DFT results

SCAN0 predicts that the neutral V_As defect (site 4 of 4) in rhombohedral Al5InAs6 [R3, No. 146] (24 atoms per supercell) has a calculated HOMO-LUMO gap of 0.000 eV and a maximum spin magnetic moment on a single atom of 0.089 μB.

HSE06 predicts that tetragonal RhCs2F4Cl2 [I4/mmm, No. 139] has a calculated HOMO-LUMO gap of 2.015 eV and a maximum spin magnetic moment on a single atom of 0.706 μB.